{"formula": "elementary step CH3F* + * → CH3* + F* on Rh(211)", "xc": "r2SCAN+rVV10//rev-vdW-DF2", "remark": "the same calculation in rev-vdW-DF2 missed its lab check; the slab's lower magnetic state isn't used", "activation barrier from the adsorbed reactant [eV]": 0.97, "energy of the transition state relative to the gas-phase reactant [eV]": 0.48}
{"formula": "dissociation of adsorbed CNH into CN* and H* on Si-terminated t-WSi2(112) (tetragonal)", "xc": "rev-vdW-DF2", "remark": "this method missed its lab check; the surface itself rearranges", "activation barrier from the adsorbed reactant [eV]": 1.12}
{"formula": "third transition state in the aqueous cleavage of the Si-Si bond of SiH2(OH)-SiH3 (a cluster model of silicon) by F⁻", "case": "3 further explicit waters, etchant at 1 mol/L, associative path; at this point: H transfer", "xc": "ωB97M-V/SMD//B3LYP-D4", "intrinsic atomic orbital charge on the central Si [e]": 1.41, "intrinsic atomic orbital charge on the leaving Si [e]": -0.09}
{"formula": "single Na impurity in OSG (SiCOH) with a CH3/Si ratio of 1", "case": "charge +1, Fermi level at mid-gap, mean over cells' lowest sites", "xc": "HSE06 on r2SCAN geometries", "remark": "not checked against measurements; the glass is a bond-switching model", "solution energy (against a free Na atom) [eV]": -2.25}